DFT-r2SCAN predicts that gallium incorporated on the tin sublattice (Ga_{Sn}) in TaSn2 (space group I4/mcm, No. 140) (substitution level 1/16) has a substitution energy of -0.09 eV.
DFT-HSE06 predicts that a neutral O vacancy in MoOCl3 (space group C2) (30-atom cell) (remark: doubtful) has a computed maximum gap around the Fermi energy of 1.249 eV.
MACE-MPA-0 (machine-learned potential) gives MoCoGa (space group F-43m) a softest optical mode frequency at q = 0 (negative if unstable) of 181.6 cm-1.
vdW-DF2 gives cadmium incorporated on the copper sublattice (Cd_{Cu}) in MgCu2GeTe4 (space group I-42m, No. 121) (substitution level 1/8) a computed maximum gap around the Fermi energy of 0.842 eV and a computed energy gap between occupied and unoccupied states of 0.000 eV.
HSEsol gives Zr2GaN (space group R-3m, No. 166) a computed Eg of 0.00 eV.
rev-vdW-DF2 gives a neutral Se vacancy (site 2 of 2) in In3TeSeS (space group P3m1) (36-atom cell) a computed maximum gap around the Fermi energy of 0.292 eV and a computed energy gap between occupied and unoccupied states of 0.292 eV.
r2SCAN+SOC gives a neutral Ti vacancy (next to 8 Mo and 6 Ti) in TiMo (space group Pmmn) (32-atom cell) an average DOS within approximately ±0.4 eV of the Fermi level of 1.023 states/eV per atom.
DFT-PBEsol predicts that the (11-20) surface of La2LuScO6 (space group P-6m2) (3.8 Å film) has an electron affinity of 1.97 eV.
DFT-HSE06 predicts that lanthanum incorporated on the barium sublattice (La_{Ba}) (12-fold site) in tI32-BaGe3 (substitution level 1/8) has an average DOS within approximately ±0.4 eV of the Fermi level of 0.327 states/eV per atom.
BEEF-vdW predicts that W2V2S7Se (space group Cm) has an average DOS within approximately ±0.4 eV of the Fermi level of 0.267 states/eV per atom, a spin polarization P close to the Fermi level of -38.15 % and a largest local spin magnetic moment μ_spin of 0.814 Bohr magnetons.
DFT-PBEsol gives the Pb3CdSSe3(010) surface (space group Cm, No. 8) (6.3 Å thick layer) an electron affinity of 4.23 eV.
SevenNet-0 (machine-learned potential) predicts that a neutral missing chromium atom (v_{Cr}) in Ti3CrN4 (space group R-3m, No. 166) (32-site supercell, all Δμ = 0 relative to the elemental phases) has a formation enthalpy of 0.70 eV.